Calculated properties

* Cu5Ni (space group P4/mmm, No. 123): MACE-MPA-0 (machine-learned potential) volume 11.9 Å³/atom
* MnP-type PdSi: GGA-PBE density of states within about 0.4 eV of the Fermi level 0.262 states/eV per atom
* HfMgO3 (space group R3c, No. 161): r²SCAN (remark: doubtful) mean distance to the nearest neighbour 2.028 Å
* Nb3O10Ta (space group Pm, No. 6): r²SCAN density 4.274 g/cm³, lattice constant a 5.547 Å, lattice constant b 3.550 Å, lattice constant c 12.23 Å, β of the conventional cell 90.01 °, mean distance from Ta to its 5 nearest neighbours 1.928 Å